| Formula | Symmetry | Theory | Remark | Result |
|---|---|---|---|---|
| ordered Ga0.25Al0.75As0.25Sb0.75 | Amm2, no. 38 | HSE06 | - | calculated min. direct gap 0.505 eV |
| Sc2BAlN4 | P3m1, no. 156 | r2SCAN | without LO-TO splitting | ω_max(Γ) 1135 cm^-1 |
| SnInAgTe3Se | P1, no. 1 | PBEsol | without LO-TO splitting | ω_max(Γ) 207 cm^-1 |
| ordered Mg0.5Zn0.5BeS2 | P-42m, no. 111 | HSE06 | - | lowest Γ-point phonon frequency excluding acoustic modes (imaginary reported as negative) 118.6 cm^-1 |